Computed values

When Ca3La3Mg2As6 in R3 is calculated with r²SCAN, the calculated VBM–CBM gap is 0.0 eV. We ran r2SCAN+U on CrNb2O6 in Cmc2_1 and found that its calculated density is 5.25 g/cm^3 and its energy above the convex hull of competing phases is 50 meV atom⁻¹. When Li2Be2GeO5 in Pna21 is calculated with r2SCANh, the formation energy is -2.4 eV per atom. When Li5Mg2Ge in P4/mmm is calculated with HSE06, the cell volume per atom is 17 Å³/atom. When ZnIn2Te4 in I-4 is calculated with DD-r2SCANH with spin-orbit coupling, the DD-r²SCANH direct–fundamental gap difference Eg,dir − Eg is 0.00 eV. We ran r2SCAN+rVV10 on K2HgSe2 in Ibam and found that its calculated density is 4.55 g/cm^3, its energy above the convex hull of competing phases is 6 meV atom⁻¹ and its cohesive energy (E_coh) is 2.58 eV per atom. When Eu2HfO4Cl2 in I4/mmm is calculated with r²SCAN, the cell volume per atom is 16 Å³/atom. We ran r2SCAN+rVV10 on ordered In0.5Al0.5N in I-42d and found that its formation energy is -0.9 eV per atom. When Ca3AsBr3 in Pm-3m is calculated with derived from G₀W₀@HSE06, the one-shot GW bandgap correction ΔEg on top of HSE06 is 1.22 eV. When Mn6Ir2N in P4/mmm is calculated with r²SCAN (remark: the magnetic order is undecided), the energy gain of the FM state over the most stable alternative spin configuration is -318 meV per magnetic atom. We ran PBE on Mg2Si in P6_3/mmc and found that its formation energy is 0.0 eV per atom. In the lab, Mg2Si (cubic, Fm-3m) shows a formation enthalpy of -63.59 kJ/mol. When Rb5Mn6Sb4As2 in I4/mmm is calculated with PBE, the largest atom-resolved magnetic moment is 3.61 μB, the net magnetization is 0.00 T, the magnitude of the spin polarisation P at the Fermi energy is 0.0 % and the energy gain of the FM state over the most stable alternative spin configuration is -291 meV per magnetic atom.